Computed values

Formula & Space group & System & Functional & Remark & Result \\
\hline
two-layer pseudowollastonite (CaSiO$_3$) & C2/c, monoclinic & +2% biaxial strain in the (001) plane & r2SCAN+D4 & - & calculated band gap 5.4 eV \\
As1 Be4 P3 Ra2 & Amm2, orthorhombic & - & r²SCAN & - & formation energy -0.8 eV/atom \\
Cr2 N3 V4 & C2, monoclinic & on the lattice of Nb2V4N3 & r²SCAN & doubtful & magnetic moment 0.2 μB/atom \\
Cu2HgPbS4 & I-42m & at 1 GPa & r²SCAN & - & lattice constant a 5.600 Å; lattice constant c 11.16 Å; density 6.293 g/cm³; mean distance to the nearest neighbour 2.359 Å; shortest distance from S to its first shell of neighbours 2.287 Å; longest distance from S to its first shell of neighbours 2.591 Å \\